Simulation summary

With PBEsol+SOC, we obtain for AlSn₃TiW (Cc, No. 9) (remark: doubtful: it includes the strain energy of another functional's geometry) an energy of mixing ΔE_mix (reference states: TiWSn₄ and TiWAl₄, both in space group Fdd2) of 16.41 meV atom⁻¹.